DFT results

Crystal	Space group	Theory	a-axis plasma energy [eV]	Plasma energy ħω_p in the b direction [eV]	ω_p (E ∥ c) [eV]
SrSn	Cmcm	PBEsol+SOC	2.8	1.9	3.4
HfTi2N3	Immm	PBEsol+SOC	7.0	7.8	6.4